rVV10 predicts that ordered Si₀.₅Ge₀.₅S₂ (P3̄m1) has an incompressibility of 43 GPa.
PET-OMat-S (machine-learned potential) predicts that CeIr2P2 (I4/mmm) has an incompressibility of 164 GPa.
GGA-PBEsol predicts that Ba₅P₂OSe (P4/mmm) has an incompressibility of 42 GPa.
r²SCAN gives half-Heusler HfPtPb an incompressibility of 141 GPa.